Relaxed structures from a DFT study of a Ga vacancy near the interface of HfO2 on GaN(0001)

They can include metastable forms and reference structures, such as a clean host or a free molecule. Learned potentials proposed many of the starting structures, and made any amorphous part.

A periodic cell (Ga74H4Hf36N75O73, charge +2, net moment 1 μB), relaxed in r2SCAN:
262
Lattice="11.4785 0 0 -0.4415 11.47 0 0.3635 -0.1144 23.3649" pbc="T T T"
N 6.75 0.44 0.036
N 8.977 2.627 0.087
N 5.789 3.405 0.07
N 2.578 3.974 0.13
N 10.993 4.734 0.145
N 4.902 6.388 0.128
N 1.838 7.026 0.122
N 10.253 7.871 0.085
N 0.967 10.255 0.066
N 0.591 1.604 0.202
N 6.997 8.627 0.161
N 3.681 1.004 0.348
N 8.015 5.648 0.271
N 4.117 9.38 0.325
N 9.333 10.929 0.29
Ga 4.376 4.568 0.722
Ga 0.553 8.424 0.681
Ga 8.832 9.079 0.691
Ga 5.923 10.127 0.742
Ga 2.708 10.669 0.742
Ga 8.519 0.874 0.754
Ga 5.414 1.648 0.825
Ga 10.757 2.93 0.826
Ga 7.56 3.798 0.778
Ga 1.269 5.265 0.791
Ga 9.843 6.108 0.818
Ga 2.261 2.217 0.924
Ga 3.535 7.553 0.871
Ga 6.634 6.852 0.954
Ga -0.347 11.401 0.968
N 8.503 0.783 2.716
N 4.443 4.583 2.723
N 0.498 8.388 2.694
N 8.871 9.146 2.699
N 5.833 10.005 2.693
N 2.667 10.662 2.669
N 5.405 1.543 2.756
N 10.711 3.013 2.793
N 7.582 3.82 2.753
N 1.37 5.321 2.759
N 9.771 6.103 2.776
N 3.585 7.67 2.832
N 2.319 2.228 2.888
N 6.659 6.867 2.85
N -0.373 11.422 2.867
Ga 3.657 0.915 3.347
Ga 4.051 9.507 3.3
Ga 6.756 0.301 3.386
Ga 8.929 2.552 3.401
Ga 5.797 3.335 3.371
Ga 2.699 4.05 3.449
Ga 11.092 4.816 3.407
Ga 8.017 5.592 3.428
Ga 4.881 6.341 3.418
Ga 1.786 7.111 3.382
Ga 10.204 7.895 3.369
Ga 7.118 8.681 3.377
Ga 0.951 10.132 3.401
Ga 9.315 10.922 3.395
Ga 0.541 1.752 3.47
N 4.08 0.288 5.167
N 4.103 10.153 5.166
N 6.868 0.289 5.327
N 5.779 3.263 5.333
N 2.711 4.191 5.349
N 10.165 7.883 5.346
N 7.078 8.675 5.34
N 0.313 1.717 5.372
N 8.917 2.57 5.367
N 11.065 4.848 5.373
N 7.972 5.601 5.38
N 4.904 6.367 5.372
N 1.763 7.138 5.357
N 0.872 10.128 5.364
N 9.33 10.916 5.353
Ga 8.55 0.782 6.021
Ga 5.473 1.443 5.954
Ga 7.556 3.805 5.993
Ga 4.451 4.498 6.002
Ga 1.335 5.285 6.026
Ga 9.741 6.109 6.019
Ga 6.664 6.896 6.016
Ga 0.419 8.363 6.041
Ga 8.858 9.159 6.019
Ga 5.879 10.041 5.99
Ga 11.06 11.416 6.034
Ga 10.656 3.097 6.063
Ga 3.469 7.322 6.11
Ga 2.49 10.627 6.149
N 5.373 1.483 7.881
N 7.562 3.8 7.941
N 4.481 4.579 7.935
N 5.783 9.925 7.927
N 11.511 -0.025 7.971
N 8.467 0.735 7.971
N 10.65 3.066 8.02
N 1.355 5.353 7.986
N 9.752 6.106 7.981
N 6.657 6.887 7.969
N 3.553 7.624 7.973
N 0.45 8.387 7.992
N 8.864 9.162 7.976
N 2.663 10.659 8.012
N 2.257 2.273 8.088
Ga 3.62 1 8.526
Ga 5.789 3.269 8.534
Ga 2.711 4.075 8.538
Ga 6.691 0.225 8.595
Ga 0.484 1.751 8.601
Ga 8.874 2.517 8.6
Ga 7.98 5.594 8.591
Ga 4.912 6.344 8.624
Ga 7.104 8.671 8.643
Ga 4.042 9.415 8.603
Ga 0.877 10.173 8.64
Ga 11.073 4.859 8.668
Ga 1.766 7.128 8.654
Ga 10.153 7.881 8.668
Ga 9.325 10.927 8.665
N 6.684 0.205 10.529
N 3.63 1.008 10.453
N 5.796 3.254 10.454
N 2.75 4.048 10.486
N 7.957 5.587 10.535
N 4.014 9.416 10.544
N 0.905 10.193 10.547
N 0.54 1.762 10.58
N 8.878 2.488 10.563
N 4.862 6.359 10.57
N 1.776 7.123 10.615
N 10.158 7.881 10.622
N 7.093 8.685 10.59
N 9.357 10.933 10.621
N 11.09 4.864 10.669
Ga 2.352 2.272 11.126
Ga 10.656 3.034 11.093
Ga 7.529 3.783 11.06
Ga 4.513 4.527 11.134
Ga 2.69 10.719 11.089
Ga 8.424 0.675 11.181
Ga 5.383 1.497 11.164
Ga 1.455 5.277 11.167
Ga 6.655 6.899 11.155
Ga 3.55 7.66 11.207
Ga 0.434 8.444 11.164
Ga 11.551 -0.014 11.29
Ga 9.678 6.116 11.313
Ga 5.753 9.947 11.281
Ga 8.851 9.162 11.368
O 10.595 2.807 12.942
O 7.506 3.666 12.922
H 8.826 9.244 12.916
O 2.496 11.039 12.864
O 5.363 1.288 12.961
O 2.497 2.398 13.018
O 4.819 4.23 12.951
O 2.078 5.272 12.965
O 6.402 6.897 12.99
O 0.612 8.624 13.025
O 8.299 0.611 13.094
O 9.225 6.217 13.082
O 3.384 7.874 13.084
O 5.616 9.935 13.131
O 0.319 0.093 13.152
Hf 8.809 2.468 13.912
Hf 1.545 7.05 13.915
Hf 0.706 1.948 13.998
Hf 6.476 5.105 14.097
Hf 3.923 0.827 14.171
Hf 5.134 8.034 14.189
Hf 1.229 10.206 14.342
Hf 3.377 4.356 14.355
O 4.722 6.029 14.63
Hf 6.88 11.082 14.627
O 11.452 5.976 14.683
O 6.819 9.001 14.949
Hf 9.443 6.18 15.016
O 8.92 4.107 15.065
O 1.893 0.814 15.158
O 1.503 3.414 15.23
O 3.09 10.436 15.158
O 10.461 1.858 15.382
O 5.565 0.382 15.545
O 7.746 1.688 15.512
O 3.995 2.539 15.455
O 2.435 5.931 15.45
O 1.447 8.286 15.503
O 7.447 6.34 15.579
O 6.044 4.099 15.787
O -0.146 10.173 15.8
O 8.555 10.716 15.86
O 4.292 8.361 16.125
O 9.72 7.938 16.22
Hf 0.716 4.961 16.338
Hf 7.848 8.819 16.615
Hf 10.707 0.181 16.671
Hf 6.022 2.213 16.698
O 10.011 5.256 16.845
Hf 4.197 10.379 16.844
Hf 9.383 3.141 16.911
Hf 2.534 2.216 17.039
Hf 3.009 7.116 17.048
O 6.248 10.146 17.11
Hf 0.019 8.595 17.164
O 4.666 5.859 17.343
O 2.447 4.369 17.389
Hf 6.699 5.444 17.419
O 0.85 1.218 17.546
O 7.55 3.424 17.587
O 0.744 6.594 17.558
O 3.551 0.501 17.694
O 11.402 3.636 17.651
O 6.934 7.485 17.892
O 2.086 8.889 17.892
O 9.814 1.435 18.045
O 4.437 2.809 18.103
O 10.681 10.205 18.193
O 6.123 0.896 18.347
O 8.242 9.553 18.628
Hf 3.86 4.691 18.814
O 8.447 5.753 18.794
O 4.444 9.832 18.843
Hf 10.429 5.584 18.859
O 10.362 7.63 19.124
Hf 6.409 10.536 19.125
Hf 11.545 2.256 19.194
O 5.896 4.808 19.246
O 3.165 6.754 19.173
O 2.157 2.709 19.333
Hf 4.319 1.092 19.609
O 10.073 3.696 19.648
Hf 8.021 7.576 19.637
Hf 2.881 8.96 19.741
Hf 9.672 10.462 19.931
O 11.382 0.577 20.336
O 2.355 10.771 20.314
O 8.375 0.132 20.386
O 6.483 8.861 20.376
O 5.724 0.007 20.731
O 5.546 2.463 20.688
O 1.384 5.124 20.729
O 1.362 7.895 20.826
O 3.931 4.693 20.973
O 9.053 8.752 21.015
Hf 6.183 4.334 21.146
O 10.084 5.882 21.07
O 6.953 6.405 21.146
O 11.206 9.853 21.199
O 0.221 2.857 21.301
O 7.951 3.354 21.257
Hf 10.853 7.824 21.287
O 4.011 8.068 21.302
Hf 7.115 1.292 21.434
O 2.968 1.486 21.351
Hf 2.162 3.345 21.438
Hf 2.672 6.446 21.369
Hf 1.435 -0.035 21.592
Hf 10.008 3.91 21.672
Hf 5.917 7.905 21.976
H 8.282 5.758 22.641
H 9.804 10.812 22.644
H 3.957 1.025 22.697

A periodic cell (Ga74H4Hf36N75O73, charge +3), relaxed in r2SCAN:
262
Lattice="11.4785 0 0 -0.4415 11.47 0 0.3635 -0.1144 23.3649" pbc="T T T"
N 6.688 0.417 0.096
N 8.941 2.595 0.099
N 5.758 3.373 0.123
N 4.874 6.373 0.148
N 1.824 7.008 0.149
N 10.243 7.864 0.1
N 0.986 10.247 0.148
N 0.532 1.568 0.2
N 2.555 3.952 0.151
N 10.983 4.71 0.191
N 6.977 8.63 0.21
N 4.137 9.351 0.247
N 8.003 5.634 0.275
N 9.308 10.913 0.333
N 3.642 0.983 0.42
Ga 4.353 4.565 0.714
Ga 0.547 8.416 0.691
Ga 8.8 9.06 0.697
Ga 8.463 0.836 0.765
Ga 10.719 2.896 0.817
Ga 7.538 3.786 0.764
Ga 1.262 5.25 0.803
Ga 9.832 6.102 0.815
Ga 5.822 10.071 0.835
Ga 2.782 10.598 0.776
Ga 5.375 1.628 0.879
Ga 2.191 2.186 0.891
Ga 6.615 6.852 0.935
Ga 3.539 7.606 0.883
Ga -0.364 11.372 0.991
N 8.435 0.751 2.745
N 0.515 8.38 2.723
N 8.866 9.112 2.717
N 10.656 2.98 2.817
N 7.569 3.817 2.751
N 4.415 4.558 2.771
N 1.377 5.282 2.826
N 9.783 6.089 2.786
N 3.562 7.631 2.833
N 5.808 9.969 2.804
N 2.715 10.712 2.837
N 5.341 1.55 2.85
N 2.167 2.227 2.877
N 6.651 6.842 2.851
N 11.066 11.396 2.907
Ga 6.686 0.262 3.407
Ga 3.56 1.043 3.378
Ga 8.869 2.521 3.386
Ga 5.808 3.349 3.378
Ga 2.688 3.981 3.369
Ga 11.076 4.781 3.394
Ga 8.021 5.589 3.411
Ga 4.872 6.341 3.408
Ga 1.796 7.09 3.4
Ga 10.218 7.885 3.367
Ga 7.114 8.655 3.394
Ga 4.043 9.43 3.4
Ga 0.961 10.133 3.414
Ga 9.26 10.885 3.387
Ga 0.419 1.709 3.541
N 5.862 3.338 5.347
N 9.291 10.91 5.35
N 6.662 0.236 5.361
N 8.893 2.5 5.358
N 11.12 4.729 5.373
N 8.032 5.603 5.373
N 4.894 6.37 5.37
N 1.82 7.056 5.381
N 10.225 7.867 5.35
N 7.115 8.654 5.362
N 4.005 9.467 5.375
N 0.924 10.212 5.38
N 3.461 1.369 5.515
N 2.795 3.686 5.518
Ga 11.485 0.065 5.91
Ga 10.702 2.906 5.945
Ga 8.448 0.721 6
Ga 5.498 1.583 6.002
Ga 7.644 3.825 5.995
Ga 4.622 4.612 6.026
Ga 9.799 6.082 6.007
Ga 6.698 6.882 6.006
Ga 3.57 7.648 6.01
Ga 0.482 8.38 6.016
Ga 8.89 9.131 6.015
Ga 5.795 9.917 6.009
Ga 2.654 10.677 6.038
Ga 1.327 5.304 6.057
N 2.878 2.455 6.151
N 2.598 2.372 7.447
N 11.547 -0.007 7.883
N 8.478 0.72 7.95
N 5.437 1.512 7.905
N 10.698 3.035 7.939
N 7.613 3.81 7.938
N 4.543 4.601 7.93
N 2.717 10.684 7.942
N 1.387 5.337 7.976
N 9.798 6.092 7.965
N 6.694 6.881 7.963
N 3.586 7.637 7.96
N 0.493 8.391 7.964
N 8.902 9.147 7.971
N 5.808 9.914 7.951
Ga 3.695 0.964 8.488
Ga 2.778 4.136 8.505
Ga 6.723 0.198 8.605
Ga 8.88 2.501 8.578
Ga 5.849 3.294 8.559
Ga 11.096 4.84 8.648
Ga 8.019 5.607 8.597
Ga 4.933 6.398 8.619
Ga 1.828 7.146 8.621
Ga 7.136 8.664 8.65
Ga 4.061 9.407 8.614
Ga 0.933 10.183 8.563
Ga 9.335 10.906 8.635
Ga 0.315 1.68 8.657
Ga 10.203 7.875 8.651
N 3.621 1.033 10.383
N 2.765 4.022 10.413
N 6.7 0.208 10.531
N 0.566 1.769 10.533
N 8.901 2.485 10.531
N 5.824 3.268 10.456
N 7.984 5.591 10.533
N 0.927 10.204 10.48
N 11.11 4.855 10.636
N 4.88 6.366 10.564
N 1.803 7.12 10.578
N 10.188 7.881 10.599
N 7.117 8.686 10.593
N 4.027 9.43 10.55
N 9.38 10.943 10.588
Ga 5.393 1.506 11.139
Ga 2.371 2.274 11.125
Ga 10.662 3.046 11.097
Ga 7.561 3.79 11.07
Ga 4.532 4.537 11.126
Ga 1.477 5.279 11.13
Ga 0.468 8.448 11.126
Ga 2.7 10.73 11.072
Ga 8.441 0.673 11.192
Ga 6.676 6.899 11.167
Ga 3.565 7.666 11.212
Ga 11.574 -0.04 11.281
Ga 9.702 6.127 11.311
Ga 5.77 9.948 11.295
Ga 8.88 9.159 11.354
O 2.484 11.057 12.836
O 5.325 1.296 12.921
O 10.593 2.782 12.918
O 7.518 3.659 12.92
O 4.807 4.224 12.93
O 2.081 5.272 12.916
H 8.88 9.265 12.899
O 2.466 2.408 12.986
O 6.413 6.894 12.992
O 0.63 8.632 12.983
O 0.319 0.093 13.121
O 8.294 0.609 13.096
O 9.244 6.234 13.072
O 3.388 7.87 13.078
O 5.628 9.931 13.139
Hf 8.813 2.459 13.935
Hf 1.526 7.043 13.895
Hf 0.69 1.942 14.013
Hf 6.466 5.096 14.1
Hf 3.922 0.825 14.167
Hf 5.137 8.035 14.196
Hf 3.364 4.354 14.343
Hf 1.233 10.197 14.338
O 4.715 6.023 14.613
O 11.439 5.974 14.671
Hf 6.886 11.075 14.66
Hf 9.432 6.194 15.02
O 6.824 8.998 14.969
O 1.899 0.81 15.141
O 8.935 4.109 15.061
O 3.096 10.434 15.134
O 1.487 3.422 15.199
O 10.461 1.852 15.374
O 3.975 2.545 15.43
O 2.421 5.918 15.42
O 5.56 0.398 15.535
O 7.755 1.693 15.532
O 1.444 8.289 15.466
O 7.433 6.327 15.577
O 6.034 4.09 15.777
O -0.135 10.184 15.805
O 8.557 10.72 15.874
O 4.294 8.37 16.112
O 9.702 7.947 16.224
Hf 0.696 4.957 16.335
Hf 10.705 0.178 16.691
Hf 6.009 2.222 16.712
Hf 7.837 8.832 16.655
Hf 4.187 10.381 16.845
Hf 9.364 3.148 16.924
O 9.981 5.273 16.856
Hf 2.535 2.215 17.028
Hf 2.982 7.123 17.012
O 6.239 10.185 17.107
Hf 0.004 8.599 17.175
O 4.647 5.852 17.312
O 2.42 4.345 17.372
Hf 6.674 5.461 17.42
O 0.845 1.23 17.542
O 0.739 6.611 17.5
O 7.533 3.448 17.595
O 3.552 0.513 17.69
O 11.376 3.641 17.653
O 6.893 7.503 17.907
O 2.072 8.913 17.851
O 9.806 1.443 18.053
O 4.427 2.831 18.088
O 10.642 10.206 18.203
O 6.111 0.926 18.364
O 8.2 9.573 18.661
Hf 3.82 4.726 18.803
O 8.413 5.789 18.826
O 4.433 9.828 18.835
Hf 10.387 5.604 18.868
O 3.072 6.725 19.085
O 10.425 7.637 19.129
Hf 6.377 10.57 19.146
Hf 11.53 2.261 19.198
O 5.863 4.844 19.25
O 2.172 2.699 19.347
Hf 4.299 1.144 19.621
O 10.04 3.697 19.649
Hf 7.914 7.588 19.708
Hf 2.852 8.947 19.708
Hf 9.637 10.48 19.957
O 11.397 0.57 20.324
O 2.331 10.748 20.327
O 8.347 0.163 20.433
O 6.439 8.925 20.437
O 5.688 0.046 20.739
O 5.515 2.503 20.705
O 1.348 5.123 20.715
O 1.341 7.916 20.841
O 3.893 4.711 20.973
O 9.03 8.745 21.006
Hf 6.143 4.406 21.147
O 10.06 5.882 21.09
O 3.986 7.946 21.142
O 6.875 6.463 21.184
O 11.681 2.863 21.299
O 7.911 3.402 21.293
Hf 10.831 7.828 21.285
O 11.156 9.866 21.263
O 2.945 1.476 21.389
Hf 2.148 3.348 21.416
Hf 2.617 6.451 21.398
Hf 7.062 1.318 21.483
Hf 1.429 -0.052 21.61
Hf 9.971 3.912 21.663
Hf 5.777 8.022 22.038
H 8.271 5.757 22.647
H 9.795 10.802 22.687
H 3.945 0.98 22.763

A periodic cell (Ga74H4Hf36N75O73, charge +3), relaxed in r2SCAN:
262
Lattice="11.4785 0 0 -0.4415 11.47 0 0.3635 -0.1144 23.3649" pbc="T T T"
N 6.726 0.422 0.075
N 8.963 2.615 0.123
N 5.782 3.392 0.103
N 2.576 3.983 0.111
N 4.896 6.389 0.135
N 1.838 7.033 0.12
N 10.253 7.879 0.095
N 0.996 10.259 0.105
N 0.57 1.607 0.226
N 10.986 4.734 0.186
N 7.001 8.64 0.209
N 4.159 9.357 0.239
N 8.013 5.645 0.276
N 9.333 10.933 0.32
N 3.676 0.986 0.363
Ga 4.37 4.583 0.708
Ga 0.557 8.429 0.687
Ga 8.823 9.083 0.706
Ga 8.489 0.851 0.779
Ga 10.745 2.921 0.83
Ga 7.552 3.801 0.787
Ga 1.275 5.275 0.785
Ga 9.834 6.127 0.822
Ga 5.846 10.089 0.822
Ga 2.79 10.61 0.753
Ga 5.401 1.636 0.854
Ga 2.264 2.217 0.882
Ga 6.629 6.865 0.944
Ga 3.55 7.61 0.868
Ga -0.338 11.386 0.975
N 4.453 4.575 2.715
N 0.515 8.392 2.7
N 8.887 9.145 2.718
N 2.728 10.666 2.749
N 8.477 0.77 2.753
N 5.394 1.548 2.79
N 2.288 2.262 2.827
N 10.698 3.01 2.809
N 7.589 3.821 2.763
N 1.361 5.322 2.754
N 9.781 6.109 2.782
N 3.579 7.623 2.809
N 5.827 9.978 2.789
N 6.669 6.862 2.852
N -0.361 11.426 2.882
Ga 6.719 0.279 3.418
Ga 3.623 0.982 3.404
Ga 8.914 2.54 3.415
Ga 5.809 3.34 3.388
Ga 2.701 4.059 3.407
Ga 11.089 4.818 3.416
Ga 8.025 5.597 3.433
Ga 4.891 6.336 3.422
Ga 1.799 7.105 3.394
Ga 10.225 7.903 3.381
Ga 7.138 8.671 3.407
Ga 4.059 9.419 3.392
Ga 0.983 10.134 3.417
Ga 9.319 10.919 3.409
Ga 0.547 1.753 3.49
N 3.743 0.851 5.296
N 5.815 3.315 5.346
N 2.744 4.248 5.303
N 6.72 0.237 5.363
N 0.354 1.729 5.378
N 8.899 2.537 5.377
N 11.081 4.832 5.378
N 8.01 5.602 5.382
N 4.916 6.367 5.368
N 1.803 7.122 5.358
N 10.206 7.891 5.353
N 7.127 8.655 5.364
N 4.048 9.392 5.352
N 0.945 10.149 5.374
N 9.317 10.92 5.365
Ga 8.476 0.749 6.025
Ga 5.376 1.528 5.975
Ga 7.577 3.821 6.007
Ga 4.479 4.563 6
Ga 1.355 5.327 6.026
Ga 9.771 6.116 6.023
Ga 6.681 6.879 6.019
Ga 3.569 7.618 6.007
Ga 0.473 8.38 6.03
Ga 8.884 9.149 6.036
Ga 5.804 9.925 6.004
Ga 2.7 10.671 6.004
Ga 11.098 11.434 6.018
Ga 10.668 3.067 6.061
N 5.39 1.493 7.906
N 7.579 3.801 7.949
N 4.488 4.574 7.929
N 5.797 9.91 7.947
N 2.708 10.658 7.938
N 11.523 -0.03 7.958
N 8.467 0.723 7.969
N 10.655 3.054 8.016
N 1.366 5.338 7.977
N 9.768 6.103 7.981
N 6.671 6.877 7.971
N 3.57 7.62 7.958
N 0.474 8.38 7.979
N 8.883 9.152 7.987
N 2.267 2.259 8.074
Ga 3.621 0.982 8.491
Ga 5.803 3.277 8.537
Ga 2.721 4.059 8.521
Ga 6.693 0.209 8.592
Ga 0.502 1.742 8.59
Ga 8.88 2.504 8.6
Ga 7.995 5.596 8.598
Ga 4.902 6.357 8.603
Ga 1.81 7.122 8.62
Ga 4.043 9.398 8.601
Ga 0.93 10.174 8.577
Ga 11.083 4.851 8.661
Ga 10.184 7.879 8.664
Ga 7.119 8.66 8.651
Ga 9.341 10.92 8.659
N 3.63 1.004 10.436
N 6.69 0.199 10.53
N 5.805 3.26 10.452
N 2.756 4.042 10.473
N 7.966 5.584 10.539
N 4.021 9.413 10.547
N 0.921 10.192 10.502
N 0.545 1.758 10.571
N 8.88 2.478 10.56
N 4.87 6.359 10.56
N 1.787 7.117 10.592
N 10.171 7.877 10.616
N 7.104 8.679 10.599
N 9.364 10.928 10.616
N 11.092 4.856 10.659
Ga 5.39 1.5 11.142
Ga 2.354 2.268 11.121
Ga 10.657 3.029 11.087
Ga 7.54 3.781 11.063
Ga 4.52 4.534 11.124
Ga 1.455 5.28 11.144
Ga 0.453 8.443 11.133
Ga 2.693 10.709 11.077
Ga 8.429 0.666 11.191
Ga 6.659 6.892 11.156
Ga 3.554 7.653 11.201
Ga 11.564 -0.029 11.271
Ga 9.686 6.116 11.314
Ga 5.757 9.943 11.286
Ga 8.865 9.154 11.368
O 2.495 11.041 12.848
O 5.338 1.3 12.933
O 10.59 2.796 12.932
O 7.501 3.653 12.922
O 4.814 4.238 12.94
O 2.068 5.263 12.94
H 8.851 9.242 12.916
O 2.491 2.401 13.008
O 6.395 6.886 12.992
O 0.622 8.627 12.998
O 0.326 0.083 13.132
O 8.289 0.603 13.105
O 9.215 6.219 13.078
O 3.386 7.858 13.079
O 5.613 9.926 13.138
Hf 8.811 2.46 13.914
Hf 1.532 7.041 13.893
Hf 0.694 1.936 13.992
Hf 6.477 5.093 14.098
Hf 3.921 0.826 14.165
Hf 5.14 8.043 14.181
Hf 3.354 4.341 14.337
Hf 1.228 10.196 14.331
O 4.713 6.011 14.622
O 11.438 5.972 14.675
Hf 6.891 11.073 14.659
Hf 9.433 6.184 15.015
O 6.831 8.995 14.956
O 8.919 4.106 15.057
O 3.093 10.432 15.139
O 1.897 0.813 15.15
O 1.485 3.409 15.209
O 10.462 1.846 15.373
O 3.987 2.542 15.438
O 2.419 5.912 15.427
O 5.563 0.394 15.536
O 7.762 1.693 15.537
O 1.448 8.278 15.477
O 7.435 6.338 15.582
O 6.049 4.092 15.784
O -0.137 10.175 15.8
O 8.562 10.711 15.874
O 4.301 8.363 16.107
O 9.71 7.94 16.224
Hf 0.696 4.951 16.33
Hf 7.842 8.815 16.638
Hf 10.708 0.175 16.678
Hf 6.018 2.219 16.701
Hf 4.192 10.377 16.836
Hf 9.363 3.132 16.906
O 9.974 5.259 16.853
Hf 2.532 2.206 17.016
Hf 2.992 7.119 17.004
O 6.248 10.174 17.096
Hf 0.011 8.593 17.16
O 4.659 5.853 17.309
O 2.427 4.34 17.366
Hf 6.694 5.453 17.418
O 0.848 1.225 17.547
O 0.725 6.596 17.521
O 7.542 3.436 17.599
O 3.553 0.502 17.69
O 11.373 3.636 17.651
O 2.084 8.899 17.848
O 6.911 7.495 17.912
O 9.811 1.433 18.05
O 4.427 2.814 18.094
O 10.664 10.197 18.197
O 6.119 0.916 18.359
O 8.22 9.564 18.647
Hf 3.833 4.709 18.789
O 8.421 5.767 18.828
O 4.447 9.82 18.828
Hf 10.399 5.591 18.857
O 3.087 6.715 19.092
O 10.384 7.624 19.138
Hf 6.396 10.555 19.128
Hf 11.533 2.254 19.194
O 5.874 4.83 19.242
O 2.149 2.725 19.345
Hf 4.318 1.122 19.605
O 10.062 3.695 19.661
Hf 7.957 7.581 19.692
Hf 2.87 8.936 19.699
Hf 9.656 10.471 19.942
O 11.403 0.568 20.326
O 2.353 10.743 20.307
O 8.364 0.154 20.412
O 6.467 8.916 20.421
O 5.705 0.029 20.731
O 5.531 2.49 20.704
O 1.33 5.124 20.742
O 1.352 7.907 20.817
O 3.899 4.705 20.951
O 9.043 8.754 21.016
Hf 6.156 4.389 21.136
O 10.058 5.881 21.097
O 6.895 6.452 21.177
O 4.004 7.955 21.152
O 11.184 9.854 21.23
O 11.68 2.849 21.329
O 7.93 3.382 21.293
Hf 10.842 7.824 21.28
O 2.946 1.474 21.36
Hf 2.15 3.347 21.408
Hf 2.632 6.443 21.377
Hf 7.084 1.298 21.462
Hf 1.452 -0.067 21.583
Hf 9.976 3.918 21.666
Hf 5.812 8.011 22.017
H 8.272 5.763 22.648
H 3.98 0.976 22.708
H 9.801 10.823 22.672
